Computed values

At the r²SCAN level, LaMg2Sb2 (P-3m1) shows a plasma energy of 3.2 eV, a root mean square Fermi speed of 0.54 ×10⁶ m/s, a states of both spins at Fermi level of 0.40 per eV per atom, an electron phonon coupling lambda of 0.44, a transport electron phonon coupling of 0.55 and a phonon energy below which half of the transport coupling lies of 7.4 meV.